We ran HSE06@PBE on the (100) surface of wurtzite-derived zinc silicon nitride (film thickness 10.5 Å) and found that its electron affinity is 3.08 eV.

When trigonal ZrMoCN (#156) is calculated with PET-OMat-S (machine-learned potential), the E_f is -0.75 eV per atom.

We ran DFT (LDA) on substitutional Ga on the Cd site in monoclinic CdMnTi2O6 (#7) (site fraction 1/4) (remark: not the ground state; doubtful: the moment doesn't fit the electron count, so bands are partly filled on this k-mesh) and found that its net spin magnetic moment per cell is 19.95 μB and its largest local magnetic moment (spin contribution) is 4.681 μB.

We ran DFT-PBEsol on rhombohedral Ga2NAs (#160) and found that its near-Fermi-level density of states (DOS, window half-width ≈ 0.2 eV) is 0.129 states/eV per atom.